First-principles data

Task: estimate the RPBE at r²SCAN's lattice result for a nearest-neighbor N_O–Si_Ga pair in monoclinic ZnGaInO4 (space group P2/m) (Ga and Zn ordered in rows, charge 0, C1 symmetry, local vibrational mode: the 2nd highest of 4, mainly a stretch of O-Si) (remark: its lab check passed, but had no case like this).
Answer: harmonic vibrational frequency 821 1/cm